Computed values

formula; system; functional; remark; result
porous OSG low-k dielectric (SiCOH) with Si:CH3 = 3:2 (represented by Si₂₇C₁₈O₄₅H₅₄); reaction Si-O + H2O → Si-OH + H-O of one molecule with one Si-O bond, at one 1.63 Å bond picked as typical, with the attacked Si bonded to 3 O and 1 C, and the leaving O to 2 Si at an angle of 133° to the bond; transition-state theory on r²SCAN+rVV10; "not checked against measurements; the glass is a bond-switching model; no tunnelling or back reaction"; "log10(A/s⁻¹) at 25 °C (ZPE term included in A) 13.4; log10 of the first-order rate constant in s⁻¹ at 400 °C for a molecule adjacent to the bond -0.8; decadic logarithm of the rate in s⁻¹, normalised per bond, with the dissolved molecules in equilibrium with 1 bar of gas at 400 °C -5.4; log10(A/s⁻¹) at 400 °C (ZPE term included in A) 12.3; log10 of the first-order rate constant in s⁻¹ at 900 °C for a molecule adjacent to the bond 4.5; decadic logarithm of the rate in s⁻¹, normalised per bond, with the dissolved molecules in equilibrium with 1 bar of gas at 900 °C -0.8"
amorphous SiO2; reaction Si-O + HF → Si-F + H-O of one molecule with one Si-O bond, at one 1.65 Å bond picked for a low product, with the attacked Si bonded to 4 O, and the leaving O to 2 Si at an angle of 157° to the bond; transition-state theory on r²SCAN+rVV10; "not checked against measurements; a learned potential made the glass; no tunnelling or back reaction"; log10(A/s⁻¹) at 900 °C (ZPE term included in A) 12.4